compound; space group; method; remark; alloy formation enthalpy from the Cm parent compounds Sb₄SSeTe₄ and Bi₄SSeTe₄ [meV atom⁻¹]
Bi3SbSSeTe4; Cm; LDA; doubtful: it includes the strain energy of another functional's geometry; 7.052